Si(110), with one H on each top Si atom, recoil ejection of SiH from the surface, kick 50° from the outward normal at a random open azimuth to the group SiH as a whole, which has 3 Si-Si bonds to the surface and whose Si lies 1.22 Å below the highest atom, 1.25 nm² cell at 0 K / r2SCAN molecular dynamics (remark: not checked against measurements) / estimated residual outward kinetic energy of SiH after escape, for a recoil energy of 12.64 eV 0.23 eV / estimated residual outward kinetic energy of SiH after escape, for a recoil energy of 16.37 eV 2.44 eV